Q: What does r2SCAN+SOC give for Ti4SnC2P (P-6m2, #187)?
A: The density of states within about 0.4 eV of the Fermi level is 0.368 states/eV per atom.

Task: estimate the r2SCAN+rVV10 result for the neutral Ca self-interstitial in Ca-Fe-Ni compound CaFe2Ni3 (P6/mmm, #191) (36-atom cell).
Answer: density of states within about 0.4 eV of the Fermi level 0.505 states/eV per atom, spin polarisation near the Fermi level -45.39 %, net spin moment of the cell 43.77 μB and largest spin moment on one atom 3.029 μB

Q: What does DFT (r2SCAN) give for an As-on-Ge substitution in IrNiGe2Si2 (R-3m, #166) (1 in 8)?
A: The density of states within about 0.4 eV of the Fermi level is 0.266 states/eV per atom.

Q: What does N12 give for a Ti-on-Zr substitution in Zr-Pd-Ni-In compound Zr2PdNi3In2 (P-4m2, #115) (1 in 8)?
A: The density of states within about 0.4 eV of the Fermi level is 0.716 states/eV per atom.

Q: What does hybrid DFT (HSE06) give for Rh substituting for Au in Au (Im-3m) (1 in 32)?
A: The density of states within about 0.4 eV of the Fermi level is 0.278 states/eV per atom.

Task: estimate the MS1 result for a neutral Al vacancy defect in Ba-Mg-Al compound Ba2Mg3Al (R-3m, #166) (24-atom cell).
Answer: density of states within about 0.4 eV of the Fermi level 0.797 states/eV per atom

Task: estimate the r2SCAN+SOC result for L12 Pt3Ag (Pm-3m, #221).
Answer: density of states within about 0.4 eV of the Fermi level 0.853 states/eV per atom

Task: estimate the DFT (r2SCAN) result for a neutral N interstitial defect in LaY3Te4 (lanthanum yttrium telluride) (Cmmm, #65) (48-atom cell).
Answer: density of states within about 0.4 eV of the Fermi level 0.569 states/eV per atom

Q: What does hybrid DFT (HSE06) give for an As-on-N substitution (site 2 of 2) in Ta2N (tantalum nitride) (P-31m, #162) (1 in 9)?
A: The density of states within about 0.4 eV of the Fermi level is 0.302 states/eV per atom.

Task: estimate the DFT (r2SCAN) result for a neutral Ba vacancy defect in Ba-Cu-Ga-Al compound Ba2CuGa3Al4 (P-4m2, #115) (30-atom cell).
Answer: density of states within about 0.4 eV of the Fermi level 0.368 states/eV per atom

Task: estimate the DFT (PBEsol) result for Sr4Pd2LiCuAs4 (Imm2, #44).
Answer: density of states within about 0.4 eV of the Fermi level 0.398 states/eV per atom and energy of mixing from Sr2PdCuAs2 and Sr2PdLiAs2 in the P-6m2 structure 2.407 meV/atom

Task: estimate the WC result for a Ni-on-Cu substitution (3-fold site) in TiCu3O4 (titanium copper oxide) (Cm, #8) (1 in 9).
Answer: density of states within about 0.4 eV of the Fermi level 0.339 states/eV per atom, spin polarisation near the Fermi level -7.71 %, net spin moment of the cell 2.046 μB and largest spin moment on one atom 1.569 μB

Task: estimate the DFT (LDA) result for neutral Nb on the Au site in Nb-Rh-Au compound Nb2RhAu2 (Immm, #71) (35-atom cell).
Answer: density of states within about 0.4 eV of the Fermi level 0.738 states/eV per atom

Q: What does OFR2 give for a Cu-on-Fe substitution (next to 4 Fe and 8 Pt) in Fe-Co-Pt-Ni compound Fe6CoPt2Ni (P4mm, #99) (8.33% Cu)?
A: The density of states within about 0.4 eV of the Fermi level is 0.730 states/eV per atom, the spin polarisation near the Fermi level is -44.79 %, the net spin moment of the cell is 36.7 μB and the largest spin moment on one atom is 3.167 μB.

Task: estimate the DFT (PBEsol) result for the neutral Ga self-interstitial in Mg-In-Ga compound Mg6In2Ga (P-62m, #189) (27-atom cell).
Answer: density of states within about 0.4 eV of the Fermi level 0.338 states/eV per atom

Q: What does DFT (r2SCAN) give for Au on a lattice site in rhombohedral Sb (1.85% Au)?
A: The density of states within about 0.4 eV of the Fermi level is 0.233 states/eV per atom.

Task: estimate the HSE12s result for Sc6PtTe2 (P31m).
Answer: density of states within about 0.4 eV of the Fermi level 0.800 states/eV per atom

Task: estimate the HISS result for W substituting for In (site 1 of 2) in InSb-IV (Cmcm) (1 in 12) (remark: doubtful: the cells may differ in a second way, such as a distortion that only some of them made, so their differences needn't come from the stated change).
Answer: density of states within about 0.4 eV of the Fermi level 0.341 states/eV per atom

Task: estimate the r2SCAN+rVV10 result for the Hf-Ir-Al compound Hf2IrAl3 (P63/mmc, #194).
Answer: density of states within about 0.4 eV of the Fermi level 0.746 states/eV per atom

Q: What does optB88-vdW give for a neutral Al vacancy defect in Ca-Cu-Al compound Ca4Cu3Al (Pmm2, #25) (32-atom cell)?
A: The density of states within about 0.4 eV of the Fermi level is 0.666 states/eV per atom.

Task: estimate the SG4 result for As substituting for Si in Pt5PbSi (P4/mmm) (1 in 4).
Answer: density of states within about 0.4 eV of the Fermi level 0.251 states/eV per atom

Q: What does SOGGA11 give for Ba5Ag2Sn (Fmmm)?
A: The density of states within about 0.4 eV of the Fermi level is 0.932 states/eV per atom.

Q: What does DFT (r2SCAN) give for a neutral Se vacancy defect (site 2 of 3) in Cr7Se8 (chromium selenide) (C2/m, #12) (30-atom cell)?
A: The density of states within about 0.4 eV of the Fermi level is 0.454 states/eV per atom, the spin polarisation near the Fermi level is 7.02 %, the net spin moment of the cell is 8.258 μB and the largest spin moment on one atom is 3.875 μB.

Task: estimate the HISS result for a Sn-on-Mg substitution in Ba-Mg-Ga compound Ba2MgGa7 (P-4m2, #115) (1 in 4).
Answer: density of states within about 0.4 eV of the Fermi level 0.212 states/eV per atom